First-principles data

According to r2SCAN + Boltzmann transport with a constant mean free path, antiperovskite Y3InC (r2SCAN-optimized geometry) (remark: not checked against measurements; its Fermi surface is small, so slight doping could change this greatly) has an orbital contribution to the transverse MR ratio (3-axis avg., B·λ = 100 T·nm) of 7.0 %, an orbital contribution to the transverse MR ratio (3-axis avg., B·λ = 1000 T·nm) of 230 %, a longitudinal Lorentz-force magnetoresistance Δρ/ρ0 (three-axis mean, B × mean free path = 100 T nm) of 1.5 % and a longitudinal Lorentz-force magnetoresistance Δρ/ρ0 (three-axis mean, B × mean free path = 1000 T nm) of 12 %.

According to r2SCAN + spin-orbit coupling + Boltzmann transport with a constant mean free path, LaPt2B in P6222, #180 (r2SCAN-optimized geometry) (remark: not checked against measurements) has an orbital contribution to the transverse MR ratio (3-axis avg., B·λ = 100 T·nm) of 1.4 %, an orbital contribution to the transverse MR ratio (3-axis avg., B·λ = 1000 T·nm) of 46 %, a longitudinal Lorentz-force magnetoresistance Δρ/ρ0 (three-axis mean, B × mean free path = 100 T nm) of 0.41 % and a longitudinal Lorentz-force magnetoresistance Δρ/ρ0 (three-axis mean, B × mean free path = 1000 T nm) of 8.4 %.

According to HSE06 + Boltzmann transport with a constant mean free path, BaIrP in P213, #198 (r2SCAN-optimized geometry) (remark: not checked against measurements) has an orbital contribution to the transverse MR ratio (3-axis avg., B·λ = 100 T·nm) of 0.75 %, an orbital contribution to the transverse MR ratio (3-axis avg., B·λ = 1000 T·nm) of 39 %, a longitudinal Lorentz-force magnetoresistance Δρ/ρ0 (three-axis mean, B × mean free path = 100 T nm) of 0.32 % and a longitudinal Lorentz-force magnetoresistance Δρ/ρ0 (three-axis mean, B × mean free path = 1000 T nm) of 10 %.

According to r2SCAN + spin-orbit coupling + Boltzmann transport with a constant mean free path, Ba2Cu3P4 in Ibam (r2SCAN structure, axes c < a < b) (remark: not checked against measurements) has an orbital contribution to the transverse MR ratio (3-axis avg., B·λ = 100 T·nm) of 1.0 %, an orbital contribution to the transverse MR ratio (3-axis avg., B·λ = 1000 T·nm) of 26 %, a longitudinal Lorentz-force magnetoresistance Δρ/ρ0 (three-axis mean, B × mean free path = 100 T nm) of 0.29 % and a longitudinal Lorentz-force magnetoresistance Δρ/ρ0 (three-axis mean, B × mean free path = 1000 T nm) of 8.2 %.